First-principles data

- orthorhombic Ag<sub>2</sub>GeSeTe<sub>2</sub> [Cmc2<sub>1</sub>, orthorhombic]: r²SCAN min. optical phonon freq. at Γ (imag. as negative) 21.42 cm⁻¹, directionally averaged lattice thermal conductivity κ<sub>L</sub> at 300 K 0.569 W/mK, lattice thermal conductivity (κ<sub>xx</sub> + κ<sub>yy</sub> + κ<sub>zz</sub>)/3 at 300 K with one isotope per element 0.572 W/mK